Computed values

InCl3 on (1×1)-H/Ru(0001), H at fcc sites (intact molecule, surface coverage 0.99 nm^-2) was studied in r²SCAN+rVV10, where its net atoms-in-molecules (Bader) charge on the adsorbate equals -0.22 e and its change in work function on adsorption (ΔΦ) equals 1.32 eV.
Within r²SCAN+rVV10, Si2Cl6 adsorbed on the hydroxylated monoclinic HfO2 (-111) surface (2.3 terminal OH/nm² and 2.3 bridging OH/nm²) (intact molecule, surface coverage 0.76 nm^-2) (remark: partly dissociated, with a bond stretched by over 18%; at best metastable, as a reacted form is lower in r2SCAN+rVV10) is found to have a net atoms-in-molecules (Bader) charge on the adsorbate of 0.15 e and a vacuum-level change caused by the adsorbate of 0.90 eV.
H2 adsorbed on the Mo(321) surface precovered with 5.4 × 10^14 SiCl/cm² (supercell area of 1.11 nm²) was studied in rev-vdW-DF2 (remark: an adsorbed state may be short-lived; it may split as it lands; the layer is metastable), where its net QTAIM charge on the adsorbate equals -0.08 e, its ΔΦ_ads equals -0.04 eV and its largest harmonic frequency of the adsorbed species equals 3054 1/cm.
Within r²SCAN+rVV10, octafluorocyclobutane adsorbed on bare anatase TiO2(101) (intact molecule, surface coverage 0.86 nm^-2) is found to have a net atoms-in-molecules (Bader) charge on the adsorbate of -0.01 e and a vacuum-level change caused by the adsorbate of -0.20 eV.